Calculated properties

Calculations on the solution-phase equilibrium C$_6$H$_{15}$NO$_3$ + [Cu(H$_2$O)$_6$]²⁺ ⇌ [Cu(C$_6$H$_{15}$NO$_3$)(H$_2$O)]²⁺ + 5 H$_2$O (solvent: water) (ligand, in any protonation state: triethanolamine) with ωB97M-V/SMD//B3LYP-D4 with no outer waters (remark: this method missed its lab check; the method's mean absolute error on like measurements is 9.3 log units; a structure keeps a stray imaginary mode) yield a base-10 logarithm of the binding constant K at 25 °C of 14.2 and a ΔG° of reaction at 25 °C of -81.1 kJ/mol.

With PBEsol on HSE06 geometries, we obtain for a nearest-neighbor Mg$_\text{Al}$–Ga$_\text{Al}$ pair in alpha-Al$_2$O$_3$ (charge +2, spin 3/2, about C1 symmetry, nucleus: O with 4 Al at 1.87 to 2.02 Å, 4.59 Å from the atom with the most spin) a ¹⁷O isotropic hyperfine coupling constant of -4.26 MHz, a uniaxial hyperfine constant b of the oxygen-17 nucleus (A∥ = a + 2b) of -8.71 MHz, an electric quadrupole interaction constant eQV_zz/h of O-17 of -1.16 MHz and a ∫(ρ↑ − ρ↓) dV over the atom's Voronoi cell of 0.161 electrons.

Calculations on tantalum diffusing by the vacancy mechanism in hexagonal NbSi$_2$ in P6$_2$22, #180 (on Nb's site, paired with a vacancy of Nb) with RPBE on r²SCAN geometries (remark: not checked against measurements; an upper bound; activation energies built on it missed their lab check) yield a migration barrier in all three dimensions of 4.75 eV and a highest saddle-point energy for solute jumps, relative to the most stable solute–vacancy pair of 4.68 eV.

Calculations on one impact of a neutral 5 eV Cl atom on single-layer WS$_2$ (incident along the normal, aimed at a point 0.1 Å from the highest W atom, on a line that passes 1.77 Å from S at the top and 1.80 Å from S at the top, slab at 0 K, depths below the host's highest atom, negative above it) with r²SCAN molecular dynamics (remark: one trajectory, not a mean) yield an instantaneous separation r between the projectile and its nearest neighbour at 1.3 fs of 3.73 Å, an instantaneous separation r between the projectile and its nearest neighbour at 12.9 fs of 3.18 Å, an instantaneous separation r between the projectile and its nearest neighbour at 24.7 fs of 2.68 Å, an instantaneous separation r between the projectile and its nearest neighbour at 41.2 fs of 2.20 Å, an instantaneous separation r between the projectile and its nearest neighbour at 44.2 fs of 2.15 Å and an instantaneous separation r between the projectile and its nearest neighbour at 75.7 fs of 2.38 Å.